Calculated properties

Task: estimate the r2SCAN+U result for CoV2O6·2H2O (Pnma, orthorhombic).
Answer: NN O–H separation 0.97 Å, NN V–O separation 1.63 Å and NN Co–O separation 2.04 Å

Task: estimate the DFT (r2SCAN) result for Na3PtGa3O8 (R-3m, rhombohedral).
Answer: mean Bader effective charge QB of Na 0.87 e, mean Bader effective charge QB of Pt 1.49 e, mean Bader effective charge QB of Ga 1.95 e and mean Bader effective charge QB of O -1.25 e

Task: estimate the DFT (r2SCAN) result for TiNbP (Pnma, orthorhombic).
Answer: second-order elastic constant C11 315 GPa, second-order elastic constant C12 131 GPa, second-order elastic constant C13 91.2 GPa, second-order elastic constant C22 291 GPa, second-order elastic constant C23 123 GPa and second-order elastic constant C33 352 GPa

Task: estimate the DFT (r2SCAN) result for Cu5Si2S7 (Cc, monoclinic).
Answer: second-order elastic constant C11 137 GPa, second-order elastic constant C12 59.6 GPa, second-order elastic constant C13 74.9 GPa, second-order elastic constant C22 133 GPa, second-order elastic constant C23 59.9 GPa and second-order elastic constant C33 131 GPa

Q: What does DFT (r2SCAN) give for In5Bi (R32, rhombohedral)?
A: The DOS at the Fermi level is 0.47 per eV per atom.

Task: estimate the r2SCAN+rVV10 result for C6H17AsN2O5 (P-1).
Answer: NN H–O separation 0.99 Å, NN H–N separation 1.07 Å, NN C–H separation 1.09 Å, NN C–N separation 1.47 Å and NN As–O separation 1.65 Å

Q: What does DFT (r2SCAN) give for La6CoPd2Pt (P2_1/c, monoclinic)?
A: The mean atomic volume is 29 Å³/atom.

Task: estimate the DFT (r2SCAN) result for Ti6Ta2Nb (Ibam).
Answer: NN Ta–Ta separation 2.74 Å, NN Ti–Ti separation 2.76 Å and NN Ti–Nb separation 2.80 Å

Q: What does DFT (r2SCAN) give for Ca2LaAg3 (P4/mmm, tetragonal)?
A: The volume-normalized absorption cross section of a small nanosphere in water (400–700 nm) is 37 μm²/μm³ and the volume-normalized absorption cross section of a small nanosphere in water (700–1350 nm) is 6.6 μm²/μm³.

Task: estimate the DFT (r2SCAN) result for RbCuMnS3 (P2_1/m, monoclinic).
Answer: resistivity–mean free path product along the worst axis 471 ×10⁻¹⁶ Ω m² and spin polarisation of the current 81 %

Task: estimate the r2SCAN+U result for NpMo2O6 (P4_2/mnm, tetragonal).
Answer: calculated insulating-spin bandgap 3.98 eV

Task: estimate the r2SCAN shifted to the HSE06 gap + SOC result for K3InBi2 (Ibam, orthorhombic).
Answer: refractive index extrapolated to infinite wavelength 3.65, optical dielectric constant 13.3, refractive index at a wavelength of 589 nm 2.95, double refraction at long wavelengths 0.426, birefringence value (Δn) at λ = 589 nm 0.507 and threshold energy for direct absorption of 1 per micrometer 0.27 eV